DFT results

1. La$_{7}$Pd$_{3}$ (space group No. 186), single silicon impurity atom: r²SCAN heat of solution of Si on Pd's site -1.67 eV, heat of solution of Si on Pd's site at saturation 0.13 eV, change of volume by one atom of Si on Pd's site 4.1 Å³, binding energy of Si on Pd's site with a vacancy -0.06 eV